When an O vacancy with added H and OH near the interface of nitrided SiO2 on the polar faces of 4H-SiC (nitrided a-SiO2 on 4H-SiC(0001), Si face, interface 1, 0.9 Å into the SiO2) is calculated with r2SCAN (remark: one site in one model; one charge is only metastable; a lower structure may be missing; its rebonding leaves an atom further out short of a bond; the defect moves or rebonds away from this site; the same calculation in HSE06 missed its lab check), the transition level above valence band of 4H-SiC (+1/0) is -0.67 eV.